Compound & Symmetry & Case & Theory & Result \\
\hline
orthorhombic Cd₂HgS₂Te & Imm2 & (010)-plane biaxial strain: +1.5% & LDA & cell volume per atom 27.7 A^3/atom \\
orthorhombic Pd₉AlIn₂ & Immm & +2.4% equibiaxial strain in (001), other strain components zero & PET-MAD-S 1.6 (machine-learned potential) & frequency of the lowest Γ-point optical mode (negative values denote imaginary frequencies) 58.82 cm^-1 \\